Task: estimate the DFT-r2SCAN result for AlBi2Tl (I-42d).
Answer: a 6.640 Å, c 13.21 Å, theoretical density 7.403 g/cm3 and mean distance to the closest neighbouring atom 2.820 Å

Q: What does r²SCAN+D3(BJ) give for GeIrSe4 (P-1)?
A: The a is 3.636 Å, the unit-cell edge length b is 6.002 Å, the c is 6.383 Å, the theoretical density is 7.426 g/cm3, the mean distance to the closest neighbouring atom is 2.478 Å and the mean interatomic distance between germanium and its 6 nearest neighbouring atoms is 2.565 Å.

Q: What does DFT-r2SCAN give for Ca4ClIN2 (R-3m)?
A: The a is 3.739 Å, the c is 41.52 Å, the theoretical density is 3.475 g/cm3 and the mean distance to the closest neighbouring atom is 2.636 Å.

Q: What does DFT-HSE06 give for TiSiC2 (P3m1)?
A: The a is 3.229 Å, the c is 5.099 Å, the theoretical density is 3.605 g/cm3, the mean distance to the closest neighbouring atom is 1.911 Å, the minimum first-shell coordination distance d_min of C is 1.875 Å and the d_max from C to its first coordination shell is 2.099 Å.

Q: What does rVV10 give for SeSnTe (P-3m1) ((0001) plane strained biaxially by -3%)?
A: The a is 4.119 Å, the c is 12.07 Å, the theoretical density is 6.092 g/cm3, the mean distance to the closest neighbouring atom is 2.935 Å, the minimum first-shell coordination distance d_min of Se is 2.858 Å and the d_max from Se to its first coordination shell is 3.525 Å.

Q: What does DFT-HSE06 give for KNaRbSb (P63mc)?
A: The a is 5.675 Å, the c is 11.43 Å, the theoretical density is 2.806 g/cm3 and the mean distance to the closest neighbouring atom is 3.498 Å.

Task: estimate the DFT-r2SCAN result for RbLiZnS2 (C2/c) (+3% biaxial strain in the (100) plane).
Answer: a 7.429 Å, unit-cell edge length b 11.51 Å, c 6.517 Å, theoretical density 3.211 g/cm3, mean distance to the closest neighbouring atom 2.611 Å and minimum first-shell coordination distance d_min of Zn 2.379 Å

Task: estimate the DFT-r2SCAN result for AgCuHgSnTe4 (I-4) (at 4 gigapascals).
Answer: a 6.256 Å, c 12.17 Å, theoretical density 6.981 g/cm3, mean distance to the closest neighbouring atom 2.596 Å, minimum first-shell coordination distance d_min of Ag 2.707 Å and d_max from Ag to its first coordination shell 2.707 Å

Task: estimate the DFT-PBEsol result for GaTaO4 (gallium tantalate) (Cmmm).
Answer: a 6.487 Å, unit-cell edge length b 6.697 Å, c 3.022 Å, theoretical density 7.961 g/cm3 and mean distance to the closest neighbouring atom 1.979 Å

Task: estimate the DFT-r2SCAN result for In3SbTe2 (IST) (Immm) (at 2 gigapascals).
Answer: a 4.320 Å, unit-cell edge length b 6.073 Å, c 12.95 Å, theoretical density 7.051 g/cm3, mean distance to the closest neighbouring atom 3.011 Å and minimum first-shell coordination distance d_min of In 2.982 Å

Task: estimate the DFT-r2SCAN result for BaGe3SiSr3 (Pmm2).
Answer: a 4.178 Å, unit-cell edge length b 4.882 Å, c 11.62 Å, theoretical density 4.527 g/cm3 and mean distance to the closest neighbouring atom 2.959 Å

Task: estimate the DFT-r2SCAN result for SiO2 (C2) (-1.5% uniaxial strain along [100]).
Answer: a 7.488 Å, unit-cell edge length b 12.03 Å, c 4.915 Å, theoretical density 1.964 g/cm3, mean distance to the closest neighbouring atom 1.611 Å and minimum first-shell coordination distance d_min of O 1.600 Å
Measurements on unstrained SiO2 (amorphous, fused quartz glass) find a density of 2.2 g/cm³ (293 K).

Task: estimate the DFT-r2SCAN result for scheelite yttrium niobate ((001) plane strained biaxially by +0.8%).
Answer: a 5.240 Å, c 10.93 Å, theoretical density 5.442 g/cm3, mean distance to the closest neighbouring atom 1.957 Å, minimum first-shell coordination distance d_min of Y 2.360 Å and d_max from Y to its first coordination shell 2.374 Å
Experimentally, unstrained YNbO4 (fergusonite, tetragonal, I41/a) has a density of 5.7 g/cm³ (natural mineral). Experimentally, unstrained YNbO4 (scheelite, I41/a) has a = 5.16, c = 10.91 Å.

Task: estimate the DFT-r2SCAN result for AuCu2Zn (I4/mmm).
Answer: a 3.785 Å, c 7.573 Å, theoretical density 11.92 g/cm3 and mean distance to the closest neighbouring atom 2.676 Å

Task: estimate the DFT-r2SCAN result for AgBiOTe (Cmme) (at 1.5 gigapascals).
Answer: a 5.770 Å, unit-cell edge length b 5.735 Å, c 10.44 Å, theoretical density 8.855 g/cm3, mean distance to the closest neighbouring atom 2.526 Å and mean distance between the silver site and the 6 closest atoms 2.814 Å

Task: estimate the DFT-r2SCAN result for ScInSnAl (P-1).
Answer: a 4.243 Å, unit-cell edge length b 4.280 Å, c 4.698 Å, theoretical density 5.946 g/cm3, mean distance to the closest neighbouring atom 3.007 Å and mean interatomic distance between tin and its 12 nearest neighbouring atoms 3.119 Å